Calculated properties

crystal & symmetry & method & result \\
\hline
V3N2 & R-3c & r2SCAN+DMFT at 600 K & magnetic ions' share of the states at the poorer edge of the gap by DMFT, taken as 0 if there is no gap or a wide band sets it 0.00 % \\
ScSeS & P-1 & r2SCAN+rVV10 & net magnetic moment 0.00 μB per atom \\